First-principles data

formula; symmetry; functional; remark; result
Ti4Nb2Mo; P-1; PET-OMAD-S (machine-learned potential); -; "polycrystalline shear modulus in the Voigt-Reuss-Hill approximation 23.71 GPa; Young's modulus (Voigt–Reuss–Hill average) 66.86 GPa; ν_VRH 0.410; longitudinal wave velocity of the polycrystalline aggregate 4.782 km s⁻¹; transverse wave speed cT in a polycrystalline solid 1.867 km s⁻¹; Debye temperature (elastic) 247.5 K"
Al2SSe2; Cm; GGA-PBEsol; doubtful: it relaxed to a cell whose proportions differ from the given one's by over 8%; "polycrystalline shear modulus in the Voigt-Reuss-Hill approximation 20.25 GPa; Young's modulus (Voigt–Reuss–Hill average) 49.96 GPa; ν_VRH 0.234; longitudinal wave velocity of the polycrystalline aggregate 4.121 km s⁻¹; transverse wave speed cT in a polycrystalline solid 2.429 km s⁻¹; Debye temperature (elastic) 279.3 K"
In6Ga2TeSe5S2; Cm; MACE-MPA-0+D3(BJ) (machine-learned potential); -; "polycrystalline shear modulus in the Voigt-Reuss-Hill approximation 16.80 GPa; Young's modulus (Voigt–Reuss–Hill average) 42.45 GPa; highest Γ-point phonon frequency of the simulation cell 279.2 cm-1; ΔE_mix vs. R3m In3GaSe3S and R3m In3GaTe3S 6.527 meV/atom; ν_VRH 0.263"
AuGa5Te8; P-42m; PET-OMat-S (machine-learned potential); -; "polycrystalline shear modulus in the Voigt-Reuss-Hill approximation 15.56 GPa; Young's modulus (Voigt–Reuss–Hill average) 39.29 GPa; c11 41.07 GPa; c12 23.24 GPa; c13 18.97 GPa; c33 43.95 GPa"
V2RuIrRh8; C2/m; MACE-MPA-0 (machine-learned potential); -; "polycrystalline shear modulus in the Voigt-Reuss-Hill approximation 144.3 GPa; Young's modulus (Voigt–Reuss–Hill average) 368.0 GPa; highest Γ-point phonon frequency of the simulation cell 228.3 cm-1; ΔE_mix vs. Cmmm VIrRh4 and Cmmm VRuRh4 1.344 meV/atom; ν_VRH 0.275; longitudinal wave velocity of the polycrystalline aggregate 6.217 km s⁻¹"
Cr2NiCN; Cmc2_1; SevenNet-0 (machine-learned potential); -; "polycrystalline shear modulus in the Voigt-Reuss-Hill approximation 45.57 GPa; Young's modulus (Voigt–Reuss–Hill average) 128.2 GPa; highest Γ-point phonon frequency of the simulation cell 576.7 cm-1; ν_VRH 0.406; longitudinal wave velocity of the polycrystalline aggregate 6.394 km s⁻¹; transverse wave speed cT in a polycrystalline solid 2.541 km s⁻¹"
Bi2Sb2STe5; Cm; LDA; -; "polycrystalline shear modulus in the Voigt-Reuss-Hill approximation 23.91 GPa; Young's modulus (Voigt–Reuss–Hill average) 59.56 GPa; ν_VRH 0.245"
FeRhCu2; I-4m2; MACE-MPA-0 (machine-learned potential); -; "polycrystalline shear modulus in the Voigt-Reuss-Hill approximation 60.06 GPa; Young's modulus (Voigt–Reuss–Hill average) 161.3 GPa; c11 215.2 GPa; c12 144.1 GPa; c13 151.3 GPa; c33 213.2 GPa"
Sc2SiTe; R-3m; PET-MAD-S 1.6 (machine-learned potential); -; "polycrystalline shear modulus in the Voigt-Reuss-Hill approximation 45.16 GPa; Young's modulus (Voigt–Reuss–Hill average) 109.1 GPa; c11 115.5 GPa; c12 27.55 GPa; c13 40.14 GPa; c33 114.3 GPa"
ordered Ni3Si0.5Ge0.5; Fm-3m; MACE-MPA-0 (machine-learned potential); -; "polycrystalline shear modulus in the Voigt-Reuss-Hill approximation 89.14 GPa; Young's modulus (Voigt–Reuss–Hill average) 232.6 GPa; highest Γ-point phonon frequency of the simulation cell 303.7 cm-1; ΔE_mix vs. Pm-3m Ni3Si and Pm-3m Ni3Ge 5.883 meV/atom; ν_VRH 0.304; longitudinal wave velocity of the polycrystalline aggregate 6.122 km s⁻¹"
HfZrTiNi4As4; Pm; SevenNet-0 (machine-learned potential); -; "polycrystalline shear modulus in the Voigt-Reuss-Hill approximation 37.54 GPa; Young's modulus (Voigt–Reuss–Hill average) 102.4 GPa; ν_VRH 0.364; longitudinal wave velocity of the polycrystalline aggregate 4.638 km s⁻¹; transverse wave speed cT in a polycrystalline solid 2.145 km s⁻¹; Debye temperature (elastic) 286.9 K"
Cu3AgIn4Te8; R3m; PET-MAD-S 1.6 (machine-learned potential); -; "polycrystalline shear modulus in the Voigt-Reuss-Hill approximation 15.92 GPa; Young's modulus (Voigt–Reuss–Hill average) 42.45 GPa; c11 71.56 GPa; c12 34.96 GPa; c13 23.46 GPa; c33 74.64 GPa"
YLuZn2P2O2; P2/m; MACE-MPA-0+D3(BJ) (machine-learned potential); -; "polycrystalline shear modulus in the Voigt-Reuss-Hill approximation 54.00 GPa; Young's modulus (Voigt–Reuss–Hill average) 139.2 GPa; highest Γ-point phonon frequency of the simulation cell 468.9 cm-1; ΔE_mix vs. R-3m LuZnPO and R-3m YZnPO -4.256 meV/atom; ν_VRH 0.289; longitudinal wave velocity of the polycrystalline aggregate 5.352 km s⁻¹"
SnPb7S2Se4Te2; I4/mmm; PET-MAD-S 1.6 (machine-learned potential); -; "polycrystalline shear modulus in the Voigt-Reuss-Hill approximation 20.26 GPa; Young's modulus (Voigt–Reuss–Hill average) 52.86 GPa; highest Γ-point phonon frequency of the simulation cell 199.7 cm-1; ν_VRH 0.305; longitudinal wave velocity of the polycrystalline aggregate 3.085 km s⁻¹; transverse wave speed cT in a polycrystalline solid 1.635 km s⁻¹"
Ca6MoWO12; R-3; PET-MAD-S 1.6 (machine-learned potential); -; "polycrystalline shear modulus in the Voigt-Reuss-Hill approximation 48.22 GPa; Young's modulus (Voigt–Reuss–Hill average) 126.8 GPa; c11 194.2 GPa; c12 72.33 GPa; c13 84.19 GPa; c33 156.4 GPa"
WSnF5; C2/c; GGA-PBEsol; -; "polycrystalline shear modulus in the Voigt-Reuss-Hill approximation 17.82 GPa; Young's modulus (Voigt–Reuss–Hill average) 44.97 GPa; ν_VRH 0.262; longitudinal wave velocity of the polycrystalline aggregate 2.976 km s⁻¹; transverse wave speed cT in a polycrystalline solid 1.691 km s⁻¹; Debye temperature (elastic) 226.3 K"